At the LDA level, a parallel bilayer of boron phosphide on WS2 midway between AbA Bc and AbA Ca stacking (stacking notation starts at the bottom, capitals mark anions, common in-plane lattice imposed on the layers) (remark: not checked against measurements) shows an energy relative to AbA Bc stacking of 30.27 meV per unit cell, a van der Waals gap (distance between facing atomic planes) of 3.406 angstrom and an electrostatic potential step Δφ across the slab (vacuum above minus below) of 170.9 mV.